compound; symmetry; functional; result
Ca₂Ti₃O₈; P6₃mc; r²SCAN; "density-of-states mass of conduction electrons 5.3 m₀; effective density of states for electrons at T = 300 K 3.1e+20 cm⁻³; energy separation between the two lowest conduction bands 0.00 eV; valence-band hole effective mass 6.9 m₀; hole density-of-states effective mass 19 m₀; valence band effective density of states Nv at 300 K 2.1e+21 cm⁻³"
SrCaTe₂; P4/mmm; r2SCAN+rVV10; "density-of-states mass of conduction electrons 0.93 m₀; effective density of states for electrons at T = 300 K 2.3e+19 cm⁻³; energy separation between the two lowest conduction bands 0.00 eV; valence-band hole effective mass 0.63 m₀; hole density-of-states effective mass 1.2 m₀; valence band effective density of states Nv at 300 K 3.4e+19 cm⁻³"
Ca₂MgS₃; Immm; r²SCAN; "density-of-states mass of conduction electrons 0.79 m₀; effective density of states for electrons at T = 300 K 1.8e+19 cm⁻³; energy separation between the two lowest conduction bands 0.78 eV; valence-band hole effective mass 0.92 m₀; hole density-of-states effective mass 1.1 m₀; valence band effective density of states Nv at 300 K 2.7e+19 cm⁻³"
K₂CeDySe₄; P2/m; r2SCAN+rVV10; "density-of-states mass of conduction electrons 1.1 m₀; effective density of states for electrons at T = 300 K 2.8e+19 cm⁻³; energy offset of the next same-spin conduction band 0.00 eV; energy offset to the CBM of the other spin channel 0.08 eV; hole density-of-states effective mass 16 m₀; valence band effective density of states Nv at 300 K 1.5e+21 cm⁻³"
RbNaMo₃O₁₀; Pnma; r²SCAN; "density-of-states mass of conduction electrons 12 m₀; effective density of states for electrons at T = 300 K 1e+21 cm⁻³; energy separation between the two lowest conduction bands 0.00 eV; valence-band hole effective mass 7.8 m₀; hole density-of-states effective mass 7.8 m₀; valence band effective density of states Nv at 300 K 5.5e+20 cm⁻³"
thallium(III) iodate; R-3; r2SCAN+rVV10; "density-of-states mass of conduction electrons 1.6 m₀; effective density of states for electrons at T = 300 K 4.9e+19 cm⁻³; energy separation between the two lowest conduction bands 0.61 eV; valence-band hole effective mass 5.2 m₀; hole density-of-states effective mass 11 m₀; valence band effective density of states Nv at 300 K 8.9e+20 cm⁻³"
CaMo(BO₃)₂; C2/c; r2SCAN+U; "density-of-states mass of conduction electrons 9.4 m₀; effective density of states for electrons at T = 300 K 7.2e+20 cm⁻³; energy offset of the next same-spin conduction band 1.13 eV; valence-band hole effective mass 9.8 m₀; hole density-of-states effective mass 14 m₀; valence band effective density of states Nv at 300 K 1.2e+21 cm⁻³"
FeCm₄OS₆; P6₃mc; r²SCAN; "density-of-states mass of conduction electrons 5.5 m₀; effective density of states for electrons at T = 300 K 3.3e+20 cm⁻³; energy offset of the next same-spin conduction band 0.10 eV; energy offset to the CBM of the other spin channel 1.27 eV; valence-band hole effective mass 13 m₀; hole density-of-states effective mass 6.5 m₀"
Li₄CrO₄; Cmcm; r2SCAN+U; "density-of-states mass of conduction electrons 3.5 m₀; effective density of states for electrons at T = 300 K 1.6e+20 cm⁻³; energy offset of the next same-spin conduction band 0.00 eV; energy offset to the CBM of the other spin channel 1.00 eV; valence-band hole effective mass 3.9 m₀; hole density-of-states effective mass 2.9 m₀"
C₁₄H₁₄Cl₂CoN₄; P2₁; r2SCAN+rVV10; "density-of-states mass of conduction electrons 8.7 m₀; effective density of states for electrons at T = 300 K 6.4e+20 cm⁻³; energy offset of the next same-spin conduction band 0.00 eV; energy offset to the CBM of the other spin channel 1.44 eV; hole density-of-states effective mass 15 m₀; valence band effective density of states Nv at 300 K 1.5e+21 cm⁻³"
CePdI₆; P-31m; r2SCAN+rVV10; "density-of-states mass of conduction electrons 22 m₀; effective density of states for electrons at T = 300 K 2.6e+21 cm⁻³; energy offset of the next same-spin conduction band 0.01 eV; valence-band hole effective mass 4.4 m₀; hole density-of-states effective mass 7.1 m₀; valence band effective density of states Nv at 300 K 4.7e+20 cm⁻³"
BaAuO2; C2/m; r²SCAN; "density-of-states mass of conduction electrons 6.9 m₀; effective density of states for electrons at T = 300 K 4.5e+20 cm⁻³; energy separation between the two lowest conduction bands 1.29 eV; valence-band hole effective mass 1.3 m₀; hole density-of-states effective mass 1.3 m₀; valence band effective density of states Nv at 300 K 3.7e+19 cm⁻³"
C₁₂H₉BrO; Cc; r2SCAN+rVV10; "density-of-states mass of conduction electrons 2.0 m₀; effective density of states for electrons at T = 300 K 7.2e+19 cm⁻³; energy separation between the two lowest conduction bands 0.39 eV; valence-band hole effective mass 8.7 m₀; hole density-of-states effective mass 13 m₀; valence band effective density of states Nv at 300 K 1.1e+21 cm⁻³"
K₃Nb₃O₆(BO₃)₂; P31m; r²SCAN; "density-of-states mass of conduction electrons 0.81 m₀; effective density of states for electrons at T = 300 K 1.8e+19 cm⁻³; energy separation between the two lowest conduction bands 0.32 eV; valence-band hole effective mass 8.1 m₀; hole density-of-states effective mass 11 m₀; valence band effective density of states Nv at 300 K 9.7e+20 cm⁻³"
Sr2AgPuO6; C2/m; r²SCAN; "density-of-states mass of conduction electrons 4.7 m₀; effective density of states for electrons at T = 300 K 2.6e+20 cm⁻³; energy offset of the next same-spin conduction band 0.03 eV; valence-band hole effective mass 5.2 m₀; hole density-of-states effective mass 7.7 m₀; valence band effective density of states Nv at 300 K 5.4e+20 cm⁻³"
C₁₁H₁₁ClNO₅Re; Pc; r2SCAN+rVV10; "density-of-states mass of conduction electrons 3.2 m₀; effective density of states for electrons at T = 300 K 1.4e+20 cm⁻³; energy separation between the two lowest conduction bands 0.13 eV; hole density-of-states effective mass 21 m₀; valence band effective density of states Nv at 300 K 2.5e+21 cm⁻³; valence-band separation Ev1 − Ev2 0.00 eV"